Calculated properties

Crystal & Space group & Case & Method & Remark & Result \\
\hline
CeCuOS(100) slab & P4/nmm & 3.8 Å thin film & HSE06 & - & CBM depth below vacuum 2.77 eV \\
Mn3Ge(311) slab & Pm-3m & 6.5 Å thin film & PBEsol & doubtful & net magnetic moment μ 0.72 μB per atom \\